At the r2SCAN+rVV10 on rescaled r2SCAN geometries level, the bound O–vacancy pair, with the vacancy on the Ti site, in Ti₂CN in No. 141 (remark: not checked against measurements; the lowest interstitial has a host atom off its site, which may take a high barrier to reach; in the undisturbed crystal it would dissolve less, bind to vacancies much more strongly and perhaps move faster) shows a log₁₀ cv for 50% O trapping at 100 °C (cv in vacancies per host atom) of -56.9, a log₁₀ cv for 50% O trapping at 400 °C (cv in vacancies per host atom) of -31.5 and a log₁₀ cv for 50% O trapping at 800 °C (cv in vacancies per host atom) of -19.8. At the RPBE-D3//r2SCAN+rVV10 level, Pt(MeCp)Me3 adsorbed on GaN(0001), with OH on three in four of the top Ga atoms and H2O on the rest (molecular adsorption, coverage 0.95 nm⁻²) (remark: not checked against measurements; the slab has an unscreened polarization field; the surface is metastable, as it has a lower form) shows an adsorption energy, negative when adsorption is favourable of -0.60 eV. According to HSE06 on r2SCAN geometries, 3C-SiC (F-43m) with Se on 3.12% of the C sites (1.5×10²¹ cm⁻³) (periodic array of neutral dopants, at the undoped r2SCAN lattice, no spin-orbit coupling) (remark: not checked against measurements) has a shift of the valence band maximum on doping, referenced to the host atomic cores of -0.082 eV, a retained spectral weight at the valence band maximum (VBM) of 99 %, a Se share of the VB edge of 3.2 %, a shift of the conduction band minimum on doping, referenced to the host atomic cores of -0.255 eV, a spectral weight PKm(k) of the conduction band edge state of 99 % and a Se share of the CB edge of 2.8 %. According to DFT-HSE06, tin-site bismuth (Bi_Sn) in rutile SnO₂ (charge 0, spin 1/2, about D2h symmetry, nucleus: O with 2 Sn at 2.04 Å and 1 Bi at 2.16 Å, 2.16 Å from the atom with the most spin, mean of 2 alike) has a net p-electron spin within the atom's projector augmented-wave sphere of 0.075 electrons. At the ωB97M-V/SMD//B3LYP-D4 with 12 explicit outer waters and a learned potential's vibrations level, the aqueous conversion of [Pb(C2HO4)(H2O)2]⁺ (pyramidal, with the ion at the apex, singlet, ligand bound by 2 carboxyl O, protonated at carboxyl O) to [Pb(C2HO4)(H2O)5]⁺ (octahedral, singlet, ligand bound by 1 carboxyl O, protonated at carboxyl O) (balanced by liquid water; ligand, in any protonation state: oxalate) (remark: not checked against measurements; unsure by about 10 kJ/mol) shows a standard Gibbs energy change at 25 °C of 14.0 kJ mol⁻¹. According to PBEsol ΔSCF on r2SCAN+rVV10 geometries, a surface Hf atom (bonded to 6 O, and to Cl of the adsorbate; 1.3 Å below the adsorbate-free surface's top heavy atom; one of 3 alike) beside reacted SOCl2 (split into ClOS (on Hf and O) and Cl (on Hf)) on bare, unpassivated (1̄11) surface of the monoclinic polymorph of HfO₂ (adsorbate coverage of 0.76 per nm²) (remark: its lab check passed, but had no case like this; its calibration, in a metal, may not carry over; other products may be lower; less sure for a transition metal in a compound) has a Hf 4f7/2 core ionization energy (relative to the vacuum level of the surface with no adsorbate, calibrated using one experimental peak) of 21.35 eV. At the rev-vdW-DF2 level, the band of the antisymmetric N-C stretch of CH3 bonded to N (mixed with the rock of CH3 bonded to N; the lower in wavenumber of 2 such; one mode per cell) at the reacting site before the step SiMe3* → SiMe2* + Me* (earlier: SiMe3(NMe2) dissociates at its bond to NMe2) on Al(111) (clean) (lateral cell size 1.1 nm²) (remark: such values missed their lab check in r2SCAN+rVV10) shows a harmonic frequency of 1013 cm-1. According to r2SCAN on HSE06 geometries, a strontium–vacancy defect pair (Sr_Hf–Va_O) in ordered Hf₀.₅Zr₀.₅O₂ in No. 7 (polar orthorhombic phase, alternating Hf/Zr (001) layers, charge state +1, S = 1/2, O site coordinated by 2 Hf and 1 Zr (average distance 2.11 Å), approximately C1 symmetry) (remark: this charge is never the stable one) has a total spin population on the Hf atoms of -0.01 electrons, a total spin population on the O atoms of 1.02 electrons, a total spin population on the Sr atoms of 0.01 electrons and a total spin population on the Zr atoms of -0.02 electrons.